crystal, space group, system, method, result
(110)-oriented MgAgBi surface, F-43m, t_film = 16.4 Å, PBEsol, mean density of states in a window of roughly ±0.2 eV centred on EF 0.224 states/eV per atom
Zr3Fe2Rh, P4/mmm, -, r2SCAN+rVV10, mean density of states in a window of roughly ±0.2 eV centred on EF 0.592 states/eV per atom; DOS spin polarization near EF 4.84 %; max. atomic spin moment ms 1.657 Bohr magnetons
Ti7CuAl6, P2/m, "neutral aluminum vacancy defect (site 3 of 3), 28-atom supercell, elemental reference states", SevenNet-l3i5 (machine-learned potential), formation energy E_f 2.4 eV
HfTiSSe3, -, sheet, HSE06, E_vac − E_VBM 5.9 eV